Calculated properties

1. monoclinic NaBiS2 [#12]: PBE energy relative to the ordered Fdd2 structure -20.93 meV/atom